Calculated properties

formula; symmetry; system; method; remark; result
HF on C-precovered Mo(110) (11.6 C/nm²); -; surface cell area 1.12 nm²; rev-vdW-DF2; "this method missed its lab check on clean surfaces; the surface itself rearranges; the layer rearranges into a lower form than its reference; an adsorbed state may be short-lived; the search may have missed a lower arrangement of the layer; may include a further rebuilding of the surface"; "adsorption energy (negative if bound) -0.55 eV; change in adsorption energy from the clean surface (positive if weaker) -0.23 eV"
gas-phase reaction B(allyl)Me2 → BMe2 + allyl; -; -; r2SCAN-D4//PBE0-D3(BJ); not checked against measurements; bond dissociation enthalpy at 298 K 324.8 kJ/mol
a 6-atom Ti cluster on bare MgO(100); -; lowest form found, unreacted with the surface; r2SCAN+rVV10; "this method missed its lab check; the program warned about an electronic state"; "binding energy per atom against isolated adatoms (positive if bound) 1.49 eV; energy to detach one atom as an isolated adatom 1.83 eV; energy per atom relative to the bulk metal 1.85 eV; binding energy per atom against free atoms (positive if bound) 3.02 eV; energy to split into adsorbed clusters of 4 and 2 atoms 2.51 eV; energy to split into adsorbed clusters of 3 and 3 atoms 3.23 eV"
a free-standing (100) film of 6 cation layers cut from polar orthorhombic (Pca21) ZrO2; -; polar axis c, 1×2 cell, bare, doped with 2 Gd for Zr and 1 O vacancy per 51 Å² cell, dopants in the outermost cation layer; r2SCAN+rVV10; "not checked against measurements; the doped film is only metastable"; "solution energy (taking up bixbyite Gd2O3 and giving off monoclinic ZrO2) 0.145 eV per Gd; change on doping in the vacuum-level step (face near the dopants minus far face) -0.78 eV"
gaseous 1,3-diisopropyltriazene (Htriaz); -; "C atom (bonded to 3 H and C; C-C 1.52 Å; one of 2 alike), gas phase, single molecule"; PBEsol ΔSCF on r2SCAN+rVV10 geometries; -; "core-level C 1s binding energy (from the vacuum level, calibrated to one measured line) 290.22 eV; core-level C 1s binding-energy shift (relative to C bonded to 4 H in gaseous CH4) -0.62 eV"
removal of one iodine atom from an isolated MgI(OH) molecule to leave Mg(OH); -; -; B2GP-PLYP-D3(BJ)//ωB97X-D3(BJ); not checked against measurements; bond dissociation energy at 0 K 3.42 eV
gaseous RuCpMe⁻; -; anion of: (cyclopentadienyl)(methyl)ruthenium; ωB97M-V//ωB97X-D3(BJ); a ground state's spin is unsure; ground-state spin multiplicity 2
wurtzite-structure Al0.75Sc0.25N with 8.33% of its cation sites occupied by B; -; (0001) film, ε_xx = ε_yy = -2%, single SQS cell (Al32Sc12B4N48), single ferroelectric domain; r2SCAN+rVV10; this method missed its lab check; piezoelectric constant d33,f of a clamped film (along its normal) 5.82 pm/V
gas-phase reaction InMe2(NHMe) → InMe2 + NHMe; -; -; ωB97M-V//PBE0-D3(BJ); not checked against measurements; "bond dissociation enthalpy at 298 K 288.9 kJ/mol; Gibbs energy of reaction at 298 K and 1 bar 238 kJ/mol; Gibbs energy of reaction at 500 K and 1 bar 202 kJ/mol; Gibbs energy of reaction at 700 K and 1 bar 166 kJ/mol"
Ge–O bond cleavage in GeCl3-OGeH3 (a cluster model of GeO2) by HCl in aqueous solution; -; with 3 extra water molecules treated explicitly, 1 mol L⁻¹ preassembled etchant, via an associative pathway; r2SCAN-D4/SMD//B3LYP-D4; this method missed its lab check; Gibbs energy of the product complex relative to the separated reactants (25 °C) 32.6 kJ/mol
reconstructed fluorinated rutile TiO2(110) surface with terminal and bridging F, after adsorption of 7.0 HF/nm²; -; 1.15 nm² surface cell; r2SCAN+rVV10; "a rebuilt layer, which a real surface needn't reach; sensitive to the slab's thickness"; shift of the vacuum level from the unmodified surface (against the potential deep in the slab) -0.40 eV
Si2N2O; Cmc21; vacancy of O next to interstitial H, charge -2, spin 1/2, about C1 symmetry, nucleus: N with 3 Si at 1.70 to 1.83 Å, 3.46 Å from the atom with the most spin; r2SCAN on HSE06 geometries; in a test radical the isotropic part was over 25% off the all-electron value; "isotropic ¹⁴N hyperfine coupling a 42.6 MHz; axial ¹⁴N hyperfine coupling b (A∥ = a + 2b) 1.81 MHz"
a-In2O3; -; O atom (bonded to 4 In at 2.12 to 2.40 Å), pristine structure from quench run 3; r2SCAN with semicore states; "such values missed their lab check; a learned potential made the glass"; quadrupole coupling C_Q of ¹⁷O -2.51 MHz
an extra Mg atom in amorphous SiO2; -; charge 0, mean over cells' lowest sites; PBEsol on r2SCAN geometries; "not checked against measurements; a learned potential made the glass"; "solution energy (against bulk Mg) 0.48 eV; solution energy (against a free Mg atom) -1.23 eV"
reaction MoHCp2* → MoH(Cp)* + (Cp)* on Si-terminated hexagonal MoSi2(10-11); -; -; harmonic transition-state theory on rev-vdW-DF2; "this method missed its lab check on barriers; a stray imaginary mode, so a lower structure may lie near; the surface itself rearranges; no saddle was found on the path"; log10 of the backward rate constant in s⁻¹ (300 °C, per site at unit coverages) 4.7
a-InGaZnO4 at a low density of 4.75 g/cm³; -; Zn atom (bonded to 4 O at 1.90 to 2.21 Å), pristine structure from quench run 2; r2SCAN with semicore states; "such values missed their lab check; a learned potential made the glass"; quadrupole coupling C_Q of ⁶⁷Zn 37.7 MHz
α-cristobalite SiO2(101) with 4.9 single silanols per nm²; -; "surface O atom (bonded to H, and to C of the adsorbate; donating an H bond to O; 0.5 Å above the adsorbate-free surface's top heavy atom) beside reacted HNCO (turned into CH2NO2 (with OH from the slab, on Si)), coverage 0.61 per nm²"; r2SCAN on r2SCAN+rVV10 geometries; other products may be lower; "Bader charge of O (ground state) -1.25 e; Bader charge of O (with the core hole, counting its charge) -0.91 e"
gas-phase ion-pair formation e⁻ + BBr3(NCMe) → BBr2(NCMe)⁺ + Br⁻ + e⁻; -; NCMe: acetonitrile; CCSD(T)//ωB97X-D3(BJ); not checked against measurements; thermochemical threshold energy at 0 K 6.06 eV
amorphous In-Zn oxide (In:Zn = 2:1); -; "O atom (bonded to 2 In and 1 Zn; 3.29 Å from the defect) at interstitial H (charge -1; as H on metal; nearest metals In at 1.9 Å, In at 2.1 Å, In at 3.6 Å, In at 3.7 Å and In at 3.8 Å)"; HSE06 on r2SCAN geometries; "such values missed their lab check; a learned potential made the glass; usually not the lowest form at this charge"; quadrupole coupling C_Q of ¹⁷O 5.62 MHz
H atom transfer from adsorbed NH3 to the Si-terminated CoSi2(111) surface, leaving NH2*; -; -; rev-vdW-DF2; a stray imaginary mode, so a lower structure may lie near; "N-H distance in the transition state (breaking bond) 1.48 Å; magnitude of the transition state's imaginary frequency (rigid slab) 1199 cm-1; net Bader charge on the adsorbate in the transition state -0.42 e; zero-point correction to the forward barrier -0.25 eV"
the gas-phase reaction Pt(CO)3(PEt3) → Pt(CO)3 + PEt3; -; -; PBE0-D3(BJ); not checked against measurements; "bond dissociation enthalpy at 298 K 133.3 kJ/mol; reaction entropy at 298 K and 1 bar 178 J/(mol K)"
SiH4(ads) on freestanding ML-MoS2; -; 0.72 intact molecules per nm²; r2SCAN+rVV10; -; "deformation energy of the surface 0.00 eV; deformation energy of the adsorbate 0.00 eV; interaction energy of the deformed adsorbate and surface -0.18 eV; nonlocal dispersion term of the adsorption energy -0.13 eV; zero-point energy change on adsorption 0.03 eV; highest harmonic wavenumber of the adsorbate 2231 cm-1"
bare (001) surface of C54-TiSi2; -; Hf atom (bonded to 4 Cl, and to 2 Si and 2 Ti of the surface) of intact adsorbed HfCl4, at a coverage of 0.64/nm²; PBEsol ΔSCF on r2SCAN+rVV10 geometries; "its lab check passed, but had no case like this; the thin slab distorts; the surface is metastable, as it has a lower form; partly dissociated, with a bond stretched by over 18%; its calibration, in a metal, may not carry over; less sure for a transition metal in a compound"; core-level Hf 4f7/2 binding energy (from the Fermi level, calibrated to one measured line) 15.10 eV
SiH3CH2CHCH2(ads) → CH2CHCH2(ads) + SiH3(ads) on IrSi(011) with Si termination, axes b < a < c; -; -; harmonic transition-state theory on RPBE//rev-vdW-DF2; "a pose with a barely broken bond is lower; it probably has a faster way to split"; "log10 of the forward rate constant in s⁻¹ (200 °C) -2.9; log10 of the forward rate constant in s⁻¹ (300 °C) -0.2; log10 of the forward rate constant in s⁻¹ (400 °C) 1.7"
TiN(111), with a full layer of NH in the places of the next N; -; reaction N-H* + TiCl4 → N-TiCl3* + HCl (first ligand exchange), 0.93 nm² cell; transition-state theory on r2SCAN+rVV10; "this method missed its lab check on barriers; a higher saddle may lie on the way; a lower path may exist"; "log10 of the rate of crossing the barrier in s⁻¹ (from the gas at 1 Torr, per free site, 300 °C) 3.9; log10 of the rate of crossing the barrier in s⁻¹ (from the gas at 1 Torr, per free site, 400 °C) 3.5; log10 of the rate constant of crossing the barrier in s⁻¹ (from the adsorbed state, 100 °C) 1.2; log10 of the rate constant of crossing the barrier in s⁻¹ (from the adsorbed state, 200 °C) 3.3; log10 of the rate constant of crossing the barrier in s⁻¹ (from the adsorbed state, 300 °C) 4.6; log10 of the rate constant of crossing the barrier in s⁻¹ (from the adsorbed state, 400 °C) 5.6"
pristine Rh(111); -; Cl atom (bonded to 3 Rh of the surface) of reacted BCl3 (split into BCl2 (on Rh) and Cl (on Rh)), at a coverage of 1.01/nm²; r2SCAN ΔSCF on r2SCAN+rVV10 geometries; "its lab check passed, but had no case like this; other products may be lower"; core-level Cl 2p3/2 binding energy (from the Fermi level, calibrated to one measured line) 198.63 eV
gas-phase reaction Sc(acac)3 → Sc(acac)2(CH3) + CH3C(O)CHCO; -; acac: acetylacetonate; ωB97M-V//PBE0-D3(BJ); not checked against measurements; reaction enthalpy at 298 K 353.9 kJ/mol
Si(111), with one OH on each top Si atom; -; reaction O-H* + MoO2Cl2 → O-MoO2Cl* + HCl (first ligand exchange), 1.15 nm² surface cell; r2SCAN+rVV10; -; "H-Cl distance at the transition state (a bond that the reaction forms) 1.45 Å; Mo-O distance at the transition state (a bond that the reaction forms) 1.97 Å; O-H distance at the transition state (a bond that the reaction breaks) 1.36 Å; Mo-Cl distance at the transition state (a bond that the reaction breaks) 2.64 Å; lower bound on the transition state's imaginary frequency 712 cm-1"
reaction Ru(Me-amd)2* + H* → Ru(Me-amd)* + HMe-amd* on Ru(10-15); -; HMe-amd: N,N'-dimethylacetamidine, Me-amd: N,N'-dimethylacetamidinate; r2SCAN+rVV10//rev-vdW-DF2; "the same calculation in rev-vdW-DF2 missed its lab check; the barrier may be far too high, as the path may not begin at the reactant's lowest pose"; activation barrier from the separately adsorbed reactants 1.55 eV
InP; F-43m, no. 216; compressed along the [100] axis, cell otherwise free to relax; r2SCAN; -; "transverse strain (along [010], at 0.8% compressive strain) 0.3 %; transverse strain (along [010], at 2% compressive strain) 0.7 %; transverse strain (along [010], at 4% compressive strain) 1.5 %; transverse strain (along [010], at 6% compressive strain) 2.2 %; transverse strain (along [010], at 8% compressive strain) 3.1 %; transverse strain (along [010], at 10% compressive strain) 3.9 %"
the gas-phase abstraction SiH2Cl2 + CF3 → SiHCl2 + CHF3; -; -; ωB97X-D3(BJ); -; "reaction entropy at 298 K and 1 bar 4.8 J/(mol K); zero-point contribution to the reaction enthalpy 9.7 kJ/mol"
gaseous GeH2(SiH3); -; name: dihydrido(silyl)germanium; PBE0-D3(BJ)//ωB97X-D3(BJ); not checked against measurements; "vertical ionization energy 8.21 eV; adiabatic ionization energy 7.52 eV; vertical electron affinity 1.17 eV; adiabatic electron affinity 1.94 eV; anion vertical detachment energy 2.58 eV"